Relaxed structures from a DFT study of atomic Ir adsorbed on Ir(111) precovered with 23.3 B per nm²

They can include metastable forms and reference structures, such as a clean host or a free molecule. Learned potentials proposed many of the starting structures, and made any amorphous part.

A slab (B24Ir97), relaxed in rev-vdW-DF2 with the first 64 atoms held:
121
Lattice="10.9144 0 0 -5.4572 9.4522 0 0 0 27.5" pbc="T T F"
Ir 1.364 0.788 6
Ir 4.093 0.788 6
Ir 6.822 0.788 6
Ir 9.55 0.788 6
Ir 0 3.151 6
Ir 2.729 3.151 6
Ir 5.457 3.151 6
Ir 8.186 3.151 6
Ir -1.364 5.514 6
Ir 1.364 5.514 6
Ir 4.093 5.514 6
Ir 6.822 5.514 6
Ir -2.729 7.877 6
Ir 0 7.877 6
Ir 2.729 7.877 6
Ir 5.457 7.877 6
Ir 0 0 8.228
Ir 2.729 0 8.228
Ir 5.457 0 8.228
Ir 8.186 0 8.228
Ir -1.364 2.363 8.228
Ir 1.364 2.363 8.228
Ir 4.093 2.363 8.228
Ir 6.822 2.363 8.228
Ir -2.729 4.726 8.228
Ir 0 4.726 8.228
Ir 2.729 4.726 8.228
Ir 5.457 4.726 8.228
Ir -4.093 7.089 8.228
Ir -1.364 7.089 8.228
Ir 1.364 7.089 8.228
Ir 4.093 7.089 8.228
Ir 0 1.575 10.456
Ir 2.729 1.575 10.456
Ir 5.457 1.575 10.456
Ir 8.186 1.575 10.456
Ir -1.364 3.938 10.456
Ir 1.364 3.938 10.456
Ir 4.093 3.938 10.456
Ir 6.822 3.938 10.456
Ir -2.729 6.301 10.456
Ir 0 6.301 10.456
Ir 2.729 6.301 10.456
Ir 5.457 6.301 10.456
Ir -4.093 8.665 10.456
Ir -1.364 8.665 10.456
Ir 1.364 8.665 10.456
Ir 4.093 8.665 10.456
Ir 1.364 0.788 12.684
Ir 4.093 0.788 12.684
Ir 6.822 0.788 12.684
Ir 9.55 0.788 12.684
Ir 0 3.151 12.684
Ir 2.729 3.151 12.684
Ir 5.457 3.151 12.684
Ir 8.186 3.151 12.684
Ir -1.364 5.514 12.684
Ir 1.364 5.514 12.684
Ir 4.093 5.514 12.684
Ir 6.822 5.514 12.684
Ir -2.729 7.877 12.684
Ir 0 7.877 12.684
Ir 2.729 7.877 12.684
Ir 5.457 7.877 12.684
Ir 2.758 0.003 14.891
Ir 5.465 -0.001 14.943
Ir 8.169 0.005 14.901
Ir 1.372 2.368 14.891
Ir 4.112 2.363 14.859
Ir 6.827 2.379 14.945
Ir 9.532 2.362 14.893
Ir 0.002 4.727 14.897
Ir 2.728 4.732 14.864
Ir 5.463 4.74 14.878
Ir 8.168 4.716 14.876
Ir -1.349 7.074 14.901
Ir 1.359 7.079 14.932
Ir 4.103 7.1 14.927
Ir 6.814 7.089 14.869
Ir 5.453 9.447 14.885
Ir 4.089 3.929 17.016
Ir 0.051 1.586 17.085
Ir 2.733 1.59 17.146
Ir -1.304 3.861 17.144
Ir -2.702 6.287 17.074
Ir -4.046 8.722 17.106
Ir -1.35 8.651 17.12
Ir 8.164 1.55 17.198
Ir 1.414 3.892 17.241
Ir 2.768 6.264 17.201
Ir 1.314 8.629 17.232
Ir 5.471 6.304 17.322
Ir 4.108 8.633 17.265
Ir 5.452 1.505 17.371
Ir 6.88 3.905 17.434
Ir 0.009 6.25 17.498
B -2.529 4.811 18.568
B -4.046 7.175 18.587
B 5.403 3.128 18.747
B 5.319 4.789 18.655
B -0.016 0.067 18.763
B 9.396 1.037 18.827
B 2.675 9.333 18.761
B 3.994 2.143 18.908
B 0.021 3.285 18.855
B 2.603 4.784 18.881
B -0.874 4.87 19.035
B -1.743 6.441 18.991
B 1.72 6.433 19.049
B 3.252 7.502 19.042
B 4.5 0.39 19.1
B 0.848 4.913 19.069
B 4.932 7.534 19.102
B 2.841 0.985 19.249
B 3.993 3.897 19.295
B 0.388 8.97 19.302
B -0.005 1.673 19.399
B 1.731 8.123 19.525
Ir -2.583 8.288 19.576
B 1.298 0.535 19.835
B -4.665 8.345 19.834

A slab (B24Ir97), relaxed in rev-vdW-DF2 with the first 64 atoms held:
121
Lattice="10.9144 0 0 -5.4572 9.4522 0 0 0 27.5" pbc="T T F"
Ir 1.364 0.788 6
Ir 4.093 0.788 6
Ir 6.822 0.788 6
Ir 9.55 0.788 6
Ir 0 3.151 6
Ir 2.729 3.151 6
Ir 5.457 3.151 6
Ir 8.186 3.151 6
Ir -1.364 5.514 6
Ir 1.364 5.514 6
Ir 4.093 5.514 6
Ir 6.822 5.514 6
Ir -2.729 7.877 6
Ir 0 7.877 6
Ir 2.729 7.877 6
Ir 5.457 7.877 6
Ir 0 0 8.228
Ir 2.729 0 8.228
Ir 5.457 0 8.228
Ir 8.186 0 8.228
Ir -1.364 2.363 8.228
Ir 1.364 2.363 8.228
Ir 4.093 2.363 8.228
Ir 6.822 2.363 8.228
Ir -2.729 4.726 8.228
Ir 0 4.726 8.228
Ir 2.729 4.726 8.228
Ir 5.457 4.726 8.228
Ir -4.093 7.089 8.228
Ir -1.364 7.089 8.228
Ir 1.364 7.089 8.228
Ir 4.093 7.089 8.228
Ir 0 1.575 10.456
Ir 2.729 1.575 10.456
Ir 5.457 1.575 10.456
Ir 8.186 1.575 10.456
Ir -1.364 3.938 10.456
Ir 1.364 3.938 10.456
Ir 4.093 3.938 10.456
Ir 6.822 3.938 10.456
Ir -2.729 6.301 10.456
Ir 0 6.301 10.456
Ir 2.729 6.301 10.456
Ir 5.457 6.301 10.456
Ir -4.093 8.665 10.456
Ir -1.364 8.665 10.456
Ir 1.364 8.665 10.456
Ir 4.093 8.665 10.456
Ir 1.364 0.788 12.684
Ir 4.093 0.788 12.684
Ir 6.822 0.788 12.684
Ir 9.55 0.788 12.684
Ir 0 3.151 12.684
Ir 2.729 3.151 12.684
Ir 5.457 3.151 12.684
Ir 8.186 3.151 12.684
Ir -1.364 5.514 12.684
Ir 1.364 5.514 12.684
Ir 4.093 5.514 12.684
Ir 6.822 5.514 12.684
Ir -2.729 7.877 12.684
Ir 0 7.877 12.684
Ir 2.729 7.877 12.684
Ir 5.457 7.877 12.684
Ir 0.006 -0.001 14.898
Ir 2.747 0.004 14.918
Ir 5.458 0.007 14.925
Ir 8.183 0.008 14.901
Ir -1.362 2.365 14.906
Ir 1.372 2.368 14.895
Ir 4.094 2.352 14.868
Ir 6.836 2.377 14.93
Ir -0.002 4.725 14.891
Ir 2.726 4.731 14.875
Ir 5.461 4.729 14.86
Ir 8.167 4.712 14.894
Ir -4.091 7.084 14.903
Ir -1.367 7.098 14.913
Ir 1.384 7.096 14.897
Ir 4.11 7.101 14.919
Ir 4.068 3.946 17.007
Ir 0.031 6.312 16.988
Ir 0.036 1.58 17.073
Ir -4.085 8.627 17.102
Ir 5.471 1.547 17.232
Ir 8.194 1.538 17.186
Ir 2.747 1.583 17.169
Ir -1.294 3.899 17.206
Ir -2.695 6.308 17.16
Ir 5.47 6.327 17.224
Ir 1.315 8.66 17.201
Ir 1.389 3.931 17.309
Ir 6.874 3.919 17.326
Ir 2.727 6.276 17.279
Ir 4.08 8.611 17.297
Ir -1.421 8.661 17.593
B -2.62 4.704 18.599
B 5.344 4.831 18.598
B 5.477 3.151 18.684
B 9.427 0.89 18.811
B 4.121 2.121 18.891
B 0.008 3.259 18.933
B 2.582 9.28 18.854
B 5.489 9.393 18.919
B 2.659 4.669 18.968
B -2.791 7.563 19.021
B 4.867 0.519 19.127
B 3.123 0.733 19.103
B 3.424 7.427 19.116
B 5.093 7.45 19.066
B -0.916 4.784 19.174
B 0.903 4.82 19.244
B 0.052 1.608 19.332
B 4.09 3.852 19.287
B -2.038 6.1 19.342
B 2.019 6.247 19.311
B -4.286 8.251 19.346
B 1.491 0.589 19.434
B 0.663 8.964 19.386
Ir -0.024 6.797 19.55
B 1.897 7.942 19.699

A slab (B24Ir97), relaxed in rev-vdW-DF2 with the first 64 atoms held:
121
Lattice="10.9144 0 0 -5.4572 9.4522 0 0 0 27.5" pbc="T T F"
Ir 1.364 0.788 6
Ir 4.093 0.788 6
Ir 6.822 0.788 6
Ir 9.55 0.788 6
Ir 0 3.151 6
Ir 2.729 3.151 6
Ir 5.457 3.151 6
Ir 8.186 3.151 6
Ir -1.364 5.514 6
Ir 1.364 5.514 6
Ir 4.093 5.514 6
Ir 6.822 5.514 6
Ir -2.729 7.877 6
Ir 0 7.877 6
Ir 2.729 7.877 6
Ir 5.457 7.877 6
Ir 0 0 8.228
Ir 2.729 0 8.228
Ir 5.457 0 8.228
Ir 8.186 0 8.228
Ir -1.364 2.363 8.228
Ir 1.364 2.363 8.228
Ir 4.093 2.363 8.228
Ir 6.822 2.363 8.228
Ir -2.729 4.726 8.228
Ir 0 4.726 8.228
Ir 2.729 4.726 8.228
Ir 5.457 4.726 8.228
Ir -4.093 7.089 8.228
Ir -1.364 7.089 8.228
Ir 1.364 7.089 8.228
Ir 4.093 7.089 8.228
Ir 0 1.575 10.456
Ir 2.729 1.575 10.456
Ir 5.457 1.575 10.456
Ir 8.186 1.575 10.456
Ir -1.364 3.938 10.456
Ir 1.364 3.938 10.456
Ir 4.093 3.938 10.456
Ir 6.822 3.938 10.456
Ir -2.729 6.301 10.456
Ir 0 6.301 10.456
Ir 2.729 6.301 10.456
Ir 5.457 6.301 10.456
Ir -4.093 8.665 10.456
Ir -1.364 8.665 10.456
Ir 1.364 8.665 10.456
Ir 4.093 8.665 10.456
Ir 1.364 0.788 12.684
Ir 4.093 0.788 12.684
Ir 6.822 0.788 12.684
Ir 9.55 0.788 12.684
Ir 0 3.151 12.684
Ir 2.729 3.151 12.684
Ir 5.457 3.151 12.684
Ir 8.186 3.151 12.684
Ir -1.364 5.514 12.684
Ir 1.364 5.514 12.684
Ir 4.093 5.514 12.684
Ir 6.822 5.514 12.684
Ir -2.729 7.877 12.684
Ir 0 7.877 12.684
Ir 2.729 7.877 12.684
Ir 5.457 7.877 12.684
Ir 4.109 2.349 14.847
Ir 8.177 0.003 14.896
Ir -1.369 2.372 14.902
Ir 1.372 2.369 14.884
Ir 6.842 2.371 14.931
Ir 0.003 4.736 14.902
Ir 2.727 4.739 14.85
Ir 5.469 4.74 14.857
Ir 8.184 4.717 14.878
Ir -4.086 7.096 14.877
Ir -1.343 7.096 14.912
Ir 1.358 7.089 14.934
Ir 4.112 7.104 14.919
Ir -2.726 9.442 14.932
Ir 0.01 9.443 14.934
Ir -5.453 9.451 14.887
Ir 4.068 3.934 16.982
Ir 0.035 1.575 17.062
Ir 2.738 1.6 17.097
Ir -2.722 6.301 17.067
Ir 8.178 1.544 17.187
Ir -1.341 3.875 17.22
Ir 1.387 3.885 17.232
Ir 2.78 6.267 17.195
Ir 1.326 8.643 17.228
Ir 5.471 1.541 17.261
Ir 6.841 3.892 17.309
Ir 5.474 6.301 17.273
Ir 4.123 8.622 17.26
Ir -4.061 8.68 17.281
Ir 0.058 6.242 17.442
Ir -1.395 8.713 17.396
B -2.698 4.672 18.624
B 5.302 4.774 18.603
B -1.436 7.073 18.633
B 9.491 0.934 18.748
B 5.392 3.122 18.691
B 6.859 6.921 18.734
B 2.682 9.309 18.748
B 4.019 2.1 18.863
B 0.042 3.236 18.858
B 2.588 4.764 18.865
B 3.035 0.687 19.026
B 1.722 6.401 19.035
B 3.297 7.448 19.036
B 5.421 9.371 19.027
B 4.734 0.47 19.093
B -0.921 4.877 19.113
B 0.809 4.903 19.069
B 4.958 7.522 19.092
B 0.131 1.593 19.307
B 3.98 3.858 19.255
B 0.586 9.038 19.361
B 1.49 0.393 19.563
B 1.818 8.069 19.563
B -4.444 8.223 19.677
Ir -2.536 6.139 19.982
